Computed values

formula, case, functional, remark, "log10 of the equilibrium fractional coverage by the intact molecule, ignoring reactions (250 °C)"
bare TiN(100) slab, "Mo(CO)6 adsorbed on a full inhibitor layer of butylphosphonic acid (bound by BuPO3H2 → PC4H10O3* + ½ H2; 5.6 per nm²), less one molecule per cell,, 1.78 nm² supercell, gas pressure 10 Pa", transition-state theory on optB88-vdW//r²SCAN+rVV10, not checked against measurements; its electronic state is in doubt; with estimated vibrations, -6.3
amorphous HfO2 with 6.7×10¹⁴ OH/cm², "dimethylbis(methylcyclopentadienyl)hafnium adsorbed on a full inhibitor layer of acetylacetone (enol) (bound by Hacac + OH* → C5H7O2* + H2O; 3.3 per nm²), less one molecule per cell,, 1.19 nm² supercell, gas pressure 10 Pa", transition-state theory on rev-vdW-DF2//r²SCAN+rVV10, not checked against measurements; one patch of a glass that a learned potential made; with estimated vibrations, -9.3
amorphous SiO2 with 4.1×10¹⁴ OH/cm², "bis(ethylcyclopentadienyl)ruthenium adsorbed on a full inhibitor layer of phenylphosphonic acid (bound by PhPO3H2 + OH* → PC6H6O3* + H2O; 3.4 per nm²), 1.45 nm² supercell, gas pressure 10 Pa", transition-state theory on HSE06-D3(BJ)//r²SCAN+rVV10, not checked against measurements; one patch of a glass that a learned potential made; the slab has a lower form; with estimated vibrations, -7.9
0.25 ML O(hcp)/Ru(0001) in the (2×2) phase, "bis(ethylcyclopentadienyl)ruthenium adsorbed on a full inhibitor layer of (dimethylamino)trimethylsilane (bound by SiMe3(NMe2) → SiC3H9* + C2H6N*; 1.1 per nm²), less one molecule per cell,, 1.76 nm² supercell, gas pressure 10 Pa", transition-state theory on optB88-vdW//r²SCAN+rVV10, not checked against measurements; with estimated vibrations, 0.0